Crystal  Symmetry  System  Theory  Remark  Result
YScAl2O6  P-3m1  -  PBEsol  -  volume 11.0 Å³ per atom
tetragonal RuHfSr2O6  I4/m  +2.25% shear strain between [110] and [001]  PBE  -  largest spin moment on one atom 1.401 μB
yttrium scandium indium nitride YScIn$_2$N$_4$  R-3m, #166  ordering with R-3m symmetry, 33% of pairs unlike  PBEsol  -  formation energy -0.90 eV per atom
barium strontium titanium oxide BaSr$_2$Ti$_3$O$_9$  P4/mmm, #123  -  LDA  -  mean electron effective mass 0.53 electron masses
HfSn$_2$GeO$_8$  Cmm2, #35  under uniaxial strain of +1.5% in the [100] direction  LDA  -  longest distance from Ge to its first shell of neighbours 1.929 Å; mean transverse strain -0.266 %
Al$_4$B$_3$P$_7$  Cm, #8  -  PBEsol+D3(BJ)  doubtful: it includes the strain energy of another functional's geometry  formation energy -0.29 eV per atom
ordered Mg$_{0.5}$Zn$_{0.5}$O  P3m1, #156  under uniaxial strain of +3% in the [0001] direction  rigid-ion Morse (force field)  -  volume 12.0 Å³ per atom
Ba-Al compound BaAl$_4$  I4/mmm, #139  ε$_{biax}$ = +3% in the (001) plane  r²SCAN  -  density of states within about 0.2 eV of the Fermi level 0.274 states/eV per atom; energy relative to the unstrained cell 12.98 meV/atom; mean in-plane stress, positive in tension 2.715 GPa
yttrium scandium aluminum nitride YSc$_4$AlN$_6$  Cm, #8  -  r²SCAN  -  volume 11.6 Å³ per atom
HfTaN2  Amm2  +1% uniaxial strain along [001]  r²SCAN  -  volume 11.1 Å³ per atom
ordered Sn$_{0.5}$Ge$_{0.5}$O$_2$  Pnc2, #30  -  MACE-MPA-0 (machine-learned potential)  -  volume 10.9 Å³ per atom
umangite (Cu$_3$Se$_2$)  -  [001]–[110] shear strain: +6.75%  PBEsol  -  mean distance to the nearest neighbour 2.408 Å; shortest distance from Se to its first shell of neighbours 2.381 Å; longest distance from Se to its first shell of neighbours 2.537 Å
Ti-Cu-Al compound Ti$_2$CuAl$_2$  R3m, #160  -  EAM (force field)  -  shear modulus (Hill average) 28.16 GPa; Young's modulus (Hill average) 76.03 GPa; elastic constant C11 138.7 GPa; elastic constant C12 71.89 GPa; elastic constant C13 52.93 GPa; elastic constant C33 129.5 GPa
TaCr3VN5  Cm  -  SCAN  -  calculated band gap 0.00 eV
ordered CdTe$_{0.5}$Se$_{0.5}$  Cm, #8  under uniaxial strain of +1.5% in the [010] direction  vdW-DF-cx  -  mean electron effective mass 0.06 electron masses
AuZn3  P-6m2  -  WC  without LO-TO splitting  highest zone-center phonon frequency 201 cm⁻¹